First-principles data

Q: What does LAK ΔSCF on r2SCAN geometries give for a Ti atom (bonded to 4 N at 1.98 to 2.13 Å; 3.5 Å from the defect's centre; in the electrode's outer plane) at Al on N's site (2.6 Å into the amorphous HfO2 from the electrode's outer plane) in a stack of TiN(001)/a-HfO2/TiN(001) MIM structure (remark: atoms' shifts narrowly missed their lab check; one small model of the interface; the stack has a lower, rebuilt form; includes a wider rearrangement of the stack; atoms move off their sites)?
A: The defect-induced shift in the Ti 2p binding energy of the same atom is -0.67 eV.